DFT results

amorphous InGaZnO<sub>4</sub> with a low mass density of 4.75 g cm⁻³, O atom (neighbours Zn at 1.98 Å (which has 4 O), Zn at 1.98 Å (4 O), In at 2.05 Å (4 O); 2.66 Å from the defect) at interstitial H (charge -1; as H on metal; nearest metals Ga at 1.6 Å, In at 2.3 Å, Zn at 2.7 Å, Ga at 3.0 Å and Ga at 3.0 Å) by LAK on r2SCAN geometries (remark: such values missed their lab check; a learned potential made the glass; usually not the lowest form at this charge; includes a lasting rearrangement of the glass) → ¹⁷O C_Q 3.83 MHz, electric-field-gradient (EFG) asymmetry η 0.51
amorphous multicomponent oxide with In, Ga and Zn cations in a mole ratio of 2:1:1, Ga atom (bonded to 6 O at 1.87 to 2.13 Å), defect-free, quenched sample 4 by r2SCAN meta-GGA (remark: such values missed their lab check; a learned potential made the glass) → ⁷¹Ga QCC (C_Q) -15.9 MHz, electric-field-gradient (EFG) asymmetry η 0.70